W3MoS6Se2 [No. 156], neutral molybdenum-on-tungsten antisite defect (Mo(W)) (site 1 of 3), pure-element reservoirs, 36-atom supercell / PBE+D3(BJ) (remark: doubtful) / formation energy -0.20 eV
In2GaAs3 [No. 8], neutral arsenic vacancy defect (v(As)) (site 1 of 6), pure-element reservoirs, 36-atom supercell / DFT (PBE) (remark: doubtful) / formation energy 2.09 eV
ordered Zr0.75Hf0.25O2 [No. 115], neutral zirconium-on-hafnium antisite defect (Zr(Hf)), pure-element reservoirs, 48-atom supercell / DFT (PBEsol) (remark: doubtful) / formation energy 0.29 eV
marcasite FeS2 [Pnnm], neutral Fe vacancy, 24-atom cell, Fe-rich / DFT (PBEsol) / formation energy 3.35 eV
Bi2Sb2SeTe5, neutral tellurium-on-antimony antisite defect (Te(Sb)) (next to 6 Te) in a sheet, pure-element reservoirs, 20-atom supercell / MACE-MPA-0 (machine-learned potential) / formation energy 0.84 eV
Cd4Mg2S5Te [No. 156], neutral sulfur interstitial (S(i)), pure-element reservoirs, 48-atom supercell / DFT (PBE) / formation energy 1.33 eV
Ga6PSb5 [P1], neutral Sb vacancy (site 3 of 5), 24-atom cell, from the pure elements / DFT-LDA / formation energy 2.37 eV
GaAl5As4Sb2 [No. 1], neutral gallium-on-antimony antisite defect (Ga(Sb)) (next to 3 Al and 1 Ga), pure-element reservoirs, 24-atom supercell / DFT (PBEsol) (remark: doubtful) / formation energy 1.51 eV
α-germanium(II) telluride, neutral germanium vacancy defect (v(Ge)), 32-atom host supercell, Te-rich regime / DFT (PBEsol) / formation energy 0.49 eV
ordered Hf0.5Zr0.5Se2, neutral hafnium vacancy defect (v(Hf)) in a sheet, pure-element reservoirs, 24-atom supercell / DFT (PBEsol) / formation energy 6.66 eV
Cd3ZnTe4 [P3m1], neutral Cd-on-Zn antisite, 32-atom cell, from the pure elements / PET-OMat-S (machine-learned potential) / formation energy -0.10 eV
ordered In0.25Ga0.75As [No. 115], neutral indium interstitial (In(i)), pure-element reservoirs, 32-atom supercell / MACE-MPA-0 (machine-learned potential) / formation energy 2.63 eV